compound & symmetry & case & method & theoretical band gap [eV] \\
\hline
La$_6$SbBi$_5$ & C2/m, No. 12 & ε_[100] = +1.5%, uniaxial & vdW-DF & 0.00 \\